Calculations on Pb substituting for In (site 1 of 3) in In5Al2As7 [I-4m2] (1 in 10) with LDA yield a calculated E_gap (HOMO-LUMO) of 0.000 eV.
Calculations on P substituting for O in Sr2Bi2O2S3 [C2/m] (1 in 6) with TASK yield a net spin magnetization integrated over the cell of 1.002 μB and a maximum local spin moment of 0.387 μB.
With GGA-PBEsol, we obtain for Ag substituting for Au (next to 4 Al and 9 Au) in Au7Al5 [C2/m] (1 in 21) a D(E) averaged from about 0.4 eV below to about 0.4 eV above EF of 0.260 states/eV per atom.
With PBEsol+D3(BJ), we obtain for cubic Mg3N2 (remark: doubtful: it includes the strain energy of another functional's geometry) a formation energy per atom of -0.90 eV per atom. In the lab, it shows a formation enthalpy of -461 kJ/mol (cubic).